According to SCAN+rVV10, Ga$_2$NAs (Pm, no. 6) has a DOS within ~0.4 eV of E$_F$ of 0.085 states/eV per atom.

At the LDA level, IrCuAl$_2$ (Cmme, no. 67) shows a DOS within ~0.4 eV of E$_F$ of 0.096 states/eV per atom.

At the LDA level, Ta$_4$ZnGaC$_2$ (P$\bar{6}$m2, no. 187) shows a DOS within ~0.4 eV of E$_F$ of 0.373 states/eV per atom.

At the MS-PBEl level, a vanadium substitutional on Nb (site 2 of 3) in Nb$_3$WS$_8$ (Cm, no. 8) (1 in every 9 substituted) shows a DOS within ~0.4 eV of E$_F$ of 0.424 states/eV per atom, a spin polarisation near the Fermi level of -4.12 % and a max. atomic spin moment m$_s$ of 1.479 Bohr magnetons.

According to vdW-DF3-opt1, ZrTi2VSi8 (Amm2) has a DOS within ~0.4 eV of E$_F$ of 0.407 states/eV per atom.

According to r2SCAN+D3(BJ), a neutral $\mathrm{Pt_{i}}$ center in HfTa$_2$Pt$_2$S$_{10}$ (P$\bar{1}$, no. 2) (cell size N$_{atoms}$ = 30) has a DOS within ~0.4 eV of E$_F$ of 0.297 states/eV per atom.

At the r²SCAN level, Hf$_3$Ru$_4$In (C2/m, no. 12) shows a DOS within ~0.4 eV of E$_F$ of 0.455 states/eV per atom.

At the HSE06 level, a neutral H interstitial in Pt5GaAs (P4/mmm) (28-atom cell) shows a DOS within ~0.4 eV of E$_F$ of 0.187 states/eV per atom.

According to r²SCAN, a neutral $\mathrm{Mo_{Pt}}$ center in TiMo$_5$PtAl (Pmm2, no. 25) (cell size N$_{atoms}$ = 32) has a DOS within ~0.4 eV of E$_F$ of 0.863 states/eV per atom.

At the TM level, Ga substituting for Sn (site 1 of 3) in CaNb6Sn6 (P6/mmm) (1 in 12) shows a DOS within ~0.4 eV of E$_F$ of 0.579 states/eV per atom.

According to MS-B86bl, NbW$_2$Mo (Fm$\bar{3}$m, no. 225) has a DOS within ~0.4 eV of E$_F$ of 0.431 states/eV per atom.

At the PBEsol level, a neutral $\mathrm{Ag_{Al}}$ center (site 3 of 6) in NiAgCu$_2$Al$_6$ (Cm, no. 8) (cell size N$_{atoms}$ = 30) shows a DOS within ~0.4 eV of E$_F$ of 0.226 states/eV per atom.

At the HSE12s level, Mg$_6$IrZn (I4/mmm, no. 139) shows a DOS within ~0.4 eV of E$_F$ of 0.272 states/eV per atom, an isotropic shear modulus μ (Hill approximation) of 31.69 GPa, a Young's modulus (Voigt–Reuss–Hill average) of 80.10 GPa, a C$_{11}$ of 119.5 GPa, a C$_{12}$ of 16.78 GPa and a C$_{13}$ of 47.01 GPa.

According to r²SCAN, a $\mathrm{Si_{C}}$ center in Sc$_2$RuAgC (P4/mmm, no. 123) (1 in every 6 substituted) has a DOS within ~0.4 eV of E$_F$ of 0.521 states/eV per atom.

According to PBEsol, a neutral $\mathrm{V_{Ir}}$ center (site 1 of 2) in HfMnIr$_2$ (Pmmm, no. 47) (cell size N$_{atoms}$ = 32) has a DOS within ~0.4 eV of E$_F$ of 0.553 states/eV per atom, a spin polarisation near the Fermi level of -3.92 %, a cell spin magnetic moment of 0.524 Bohr magnetons and a max. atomic spin moment m$_s$ of 3.380 Bohr magnetons.

At the r2SCAN+rVV10 level, Sn$_4$Sb$_3$Te (Cmmm, no. 65) shows a DOS within ~0.4 eV of E$_F$ of 0.440 states/eV per atom.

At the HSE06 level, a neutral $\mathrm{Mg_{Ir}}$ center (6-fold site) in hexagonal Laves phase MgIr$_2$ (cell size N$_{atoms}$ = 36) shows a DOS within ~0.4 eV of E$_F$ of 0.499 states/eV per atom.

At the HSE06 level, LaHfRh$_2$ (P4/mmm, no. 123) shows a DOS within ~0.4 eV of E$_F$ of 0.650 states/eV per atom.

At the r²SCAN level, a neutral $\mathrm{V_{Pd}}$ center (site 2 of 3) in Pd$_3$CuZn (Cmcm, no. 63) (cell size N$_{atoms}$ = 30) shows a DOS within ~0.4 eV of E$_F$ of 0.457 states/eV per atom.

At the PBEsol level, a neutral $\mathrm{Mo_{Ag}}$ center in Mo$_5$Ag$_2$ (I4/mmm, no. 139) (cell size N$_{atoms}$ = 35) shows a DOS within ~0.4 eV of E$_F$ of 0.742 states/eV per atom.

According to HSEsol, a neutral Sc interstitial in Sc6Sb2P (P-62m) (27-atom cell) has a DOS within ~0.4 eV of E$_F$ of 0.636 states/eV per atom.

At the LDA level, a $\mathrm{Sb_{As}}$ center in La$_4$GeAs$_2$ (I$\bar{4}$2d, no. 122) (1 in every 8 substituted) shows a DOS within ~0.4 eV of E$_F$ of 0.781 states/eV per atom.

According to LDA, a $\mathrm{Ni_{Fe}}$ center (12-fold site) in Fe$_5$GaP (P4/mmm, no. 123) (1 in every 20 substituted) has a DOS within ~0.4 eV of E$_F$ of 0.979 states/eV per atom, a spin polarisation near the Fermi level of -61.66 %, a cell spin magnetic moment of 37.46 Bohr magnetons and a max. atomic spin moment m$_s$ of 2.272 Bohr magnetons.

According to HSE06, La8Ir3RhAu3 (R-3m) has a DOS within ~0.4 eV of E$_F$ of 0.463 states/eV per atom.